Computed values

Crystal  Space group  Functional  Remark  Harmonic average of the effective mass of holes over crystal directions [m_0]
WMoS2Se2  P3m1  PBE+D3(BJ)  -  0.804
B4N3P  Cm  r2SCAN meta-GGA  -  0.343
HfSe2  I-42d  DFT (PBE)  doubtful  2.040
Sc4InYN6  Cm  WC  -  0.482